Simulation summary

According to r²SCAN molecular dynamics, a struck C lattice atom in SiC [#186] (polytype 4H, site: one of the inequivalent positions, coordination: 4 Si, cell: 192 atoms at 0 K, recoil direction: [0.45 0.55 -1 0.12], angle to bonded-neighbor direction: 26°, impact parameter: 0.8 Å to C lying 3.0 Å ahead, recoil energy: 51.4 eV, one run) has an E_pot(t = 23.72 fs) − E_pot(perfect crystal) of 30.32 eV, an E_pot(t = 36.68 fs) − E_pot(perfect crystal) of 37.72 eV, an E_pot(t = 54.31 fs) − E_pot(perfect crystal) of 40.56 eV, an E_pot(t = 81.62 fs) − E_pot(perfect crystal) of 35.40 eV, an E_pot(t = 122.4 fs) − E_pot(perfect crystal) of 33.60 eV and an E_pot(t = 181.43 fs) − E_pot(perfect crystal) of 28.63 eV.